When orthorhombic strontium copper oxide SrCu2O4 [Ibam, #72] is calculated with PBEsol, the formation energy is -1.31 eV per atom.